Simulation summary

According to SevenNet-0 (machine-learned potential), Al5BiP3Sb (space group No. 160) has a lowest optical phonon at the zone centre (negative if imaginary) of 28.66 cm⁻¹.
At the evGW0@r2SCAN level, Ba2CdH6 (space group No. 225) shows a theoretical band gap of 3.29 eV.
According to GAM, CdHfN2 (space group No. 166) (remark: doubtful) has a hole mass (harmonic mean over directions) of 0.419 m_e.
According to SG4, Ca3N3Ta (space group No. 63) has a theoretical smallest direct gap of 0.796 eV.